DFT results

The band of the Si-O stretch of OH bonded to Si (mixed with the motion of the slab's own bonds; the lower in wavenumber of 2 such; 2 modes per cell) at the reacting site after the step O-H* + Si(nPr)(OMe)3 → O-Si(nPr)(OMe)2* + MeOH on α-cristobalite SiO₂(101) slab bearing 4.9 single silanols (≡Si-OH) per square nanometer of surface (1.6 nm² supercell) was studied in DFT-PBEsol (remark: not checked against measurements; the product may have lower forms; rough, from few k-points), where its I_IR per cell (in-plane, x + y) equals 120 km/mol. Within rev-vdW-DF2, the band of the rock of CH3 bonded to C (mixed with the twist of CH2 bonded to C and two Rh; scissor of CH2 bonded to C and two Rh; the highest in wavenumber of 3 such; one mode per cell) at the reacting site before the step Et* + H* → C2H6 (earlier: C2H6 dissociates at a bond to H) on adsorbate-free Rh(111) (1.0 nm² supercell) (remark: not checked against measurements) is found to have an infrared intensity I_⊥ (per cell, field perpendicular to the surface plane) of 0.3 km/mol. The band of the bend of SiH bonded to Ge and two Si (2 modes per cell) beside the reacting site before the step Si2H6(g) → Si2H5* + H* (at two bonded surface atoms (bare Ge and bare Ge)) on otherwise hydrogen-terminated Si(110) surface (1.3 nm² supercell) was studied in rev-vdW-DF2 (remark: not checked against measurements), where its infrared intensity I_⊥ (per cell, field perpendicular to the surface plane) equals 1.3 km/mol. The band of the Si-N stretch of NH2 bonded to Si (mixed with the motion of the slab's own bonds; 6 modes per cell) at the reacting site before the step N-H* + HfCl4 → N-HfCl3* + HCl on β-Si3N4(10-10) with 4.5 NH2 and 4.5 NH per nm² (1.3 nm² cell) was studied in rev-vdW-DF2 (remark: not checked against measurements), where its infrared intensity I_⊥ (per cell, field perpendicular to the surface plane) equals 190 km/mol.